Computed values

La3MgZn (Cmcm) by r²SCAN -> quadrupole coupling size (Zn) 0.285 MHz, highest NQR line (Zn) 0.085 MHz
K2AlF6 (P-3m1) by HSE -> calculated band gap 0.6 eV
rutile MgF₂, Sc_Mg defect by r²SCAN with HSE06 band edges -> transition level above valence band (+1/0) 7.75 eV, transition level below conduction band (+1/0) 1.72 eV
MgRuO₄ (P2/c) by r²SCAN (remark: With all its spins parallel, the crystal lies 55 meV per spin above this order in r2SCAN, which is far more than in the model. So its spins don't follow the model, and none of these values can be relied on) -> Curie Weiss temperature -102 K
Cs₂Pu₃S₆ (C2/m) by HSE -> calculated band gap 0.9 eV
BaSr4Au2O8 (I4/mmm) by r²SCAN -> field gradient Vzz (Au) 17.9 ×10²¹ V/m², field gradient's asymmetry (Au) 0.00, quadrupole coupling size (Au) 237 MHz, highest NQR line (Au) 119 MHz
Pt₂CuGe (P4/mmm) by r²SCAN -> field gradient Vzz (Pt) -19.1 ×10²¹ V/m², field gradient's asymmetry (Pt) 0.50
WFePd₆ (P4/mmm) by r²SCAN+SOC -> magnetic anisotropy constant 0.022 MJ/m³, magnetic anisotropy energy 0.016 meV per magnetic atom
amorphous Se₆₃Sb₃₇ by r²SCAN -> static dielectric constant 24.550
Cu17In2 (R-3m), neutral In vacancy, In-rich by r²SCAN (remark: ends as another defect, in which one Cu atom has moved into the empty site) -> change of net moment 0.0 μB
BaAu₂GaSn (I4̄m2) by r²SCAN -> field gradient Vzz (Au) 8.56 ×10²¹ V/m², field gradient's asymmetry (Au) 0.17
PoO2 (Fm-3m), interstitial O, in the growth that favours it most by r²SCAN with HSE06 band edges (remark: further charges may be stable) -> formation energy with Fermi level in mid gap 1.12 eV
SrSO₄ (P6₄22), at 600 K by r²SCAN -> median speed (heat carriers along the best direction) 2.3 km/s
La2Pt3AuGe4 (P-4m2) by r²SCAN -> quadrupole coupling size (Au) 77.3 MHz, highest NQR line (Au) 38.6 MHz
SmVO3 (P21/c) by r²SCAN+U -> nearest neighbours (V–O) 1.98 Å, nearest neighbours (Sm–O) 2.33 Å
Ba₂ZnF₆ (I4/mmm), S_F defect, site 4c at 0 0.5 0, in the growth that favours it most by r²SCAN with HSE06 band edges (remark: further charges may be stable) -> formation energy with Fermi level in mid gap 1.37 eV